Computed values

PET-OMat-S (machine-learned potential) run on Sc4Sb2PSe [No. 123] (remark: without LO-TO splitting) finished: highest optical phonon frequency at Γ = 264 1/cm
r2SCAN+D3(BJ) run on C20H14N2O8 [No. 2], at 8 GPa (remark: without LO-TO splitting) finished: highest optical phonon frequency at Γ = 3296 1/cm
PET-MAD-S 1.6 (machine-learned potential) run on rubidium lithium tin fluoride RbLiSnF6 [No. 149] (remark: without LO-TO splitting) finished: highest optical phonon frequency at Γ = 559 1/cm
DFT (PBEsol) run on Li3MgRu4Zn4 [Cm] (remark: without LO-TO splitting) finished: highest optical phonon frequency at Γ = 525 1/cm
PET-OMat-S+D3(BJ) (machine-learned potential) run on C12H12O4 [No. 12] (remark: doubtful: it relaxed to a cell whose proportions differ from the given one's by over 8%; without LO-TO splitting) finished: highest optical phonon frequency at Γ = 3131 1/cm
PET-OMat-S+D3(BJ) (machine-learned potential) run on C10H20MgO12 [No. 2], at 0.5 GPa (remark: without LO-TO splitting) finished: highest optical phonon frequency at Γ = 3516 1/cm
r2SCAN meta-GGA run on Cd6SnSSe6 [No. 160] (remark: without LO-TO splitting) finished: highest optical phonon frequency at Γ = 227 1/cm
GFN1-xTB (tight binding) run on Ti3N [P6322] (remark: without LO-TO splitting) finished: highest optical phonon frequency at Γ = 348 1/cm
MACE-MPA-0 (machine-learned potential) run on CdMn2SSe2 [No. 44] (remark: not the ground state; without LO-TO splitting) finished: highest optical phonon frequency at Γ = 270 1/cm
DFT (PBEsol) run on potassium lithium niobium sulfide KLiNb2S6 [No. 146] (remark: without LO-TO splitting) finished: highest optical phonon frequency at Γ = 408 1/cm
MACE-MPA-0+D3(BJ) (machine-learned potential) run on Sr2Sb2O7 [No. 63] (remark: without LO-TO splitting) finished: highest optical phonon frequency at Γ = 742 1/cm
PET-OMat-S (machine-learned potential) run on TiCrSb [Pnma] (remark: without LO-TO splitting) finished: highest optical phonon frequency at Γ = 267 1/cm
MACE-MPA-0 (machine-learned potential) run on SrLa2SnO6 [R-3] (remark: without LO-TO splitting) finished: highest optical phonon frequency at Γ = 566 1/cm
MACE-MPA-0 (machine-learned potential) run on V-Re-Ru compound V5ReRu4 [No. 123] (remark: without LO-TO splitting) finished: highest optical phonon frequency at Γ = 289 1/cm
SevenNet-l3i5 (machine-learned potential) run on Nb-Mo-Co-Al compound NbMoCo8Al2 [No. 156] (remark: without LO-TO splitting) finished: highest optical phonon frequency at Γ = 355 1/cm
PET-OMat-S (machine-learned potential) run on Ru-Ir-Co compound Ru3Ir2Co7 [No. 156] (remark: without LO-TO splitting) finished: highest optical phonon frequency at Γ = 277 1/cm